low-density amorphous structure of InGaZnO4 at 5.53 grams per cubic centimetre, O atom (bonded to 3 Ga; 3.60 Å from the defect) at an O vacancy (charge +2; the missing O was bonded to 3 In and 1 Ga; nearest metals Ga at 2.1 Å, In at 2.3 Å, In at 2.6 Å, In at 2.6 Å and Ga at 3.3 Å) by LAK on r2SCAN geometries (remark: such values missed their lab check; a learned potential made the glass; includes a lasting rearrangement of the glass) -> quadrupole coupling C_Q of ¹⁷O 4.24 MHz